HI* on Mo(111)
functional: detailed balance with unit sticking on rev-vdW-DF2
remark: this method missed its lab check on binding energies
desorption rate constant at 200 °C, log10(k/s⁻¹): 6.8
desorption rate constant at 300 °C, log10(k/s⁻¹): 8.2
desorption rate constant at 400 °C, log10(k/s⁻¹): 9.1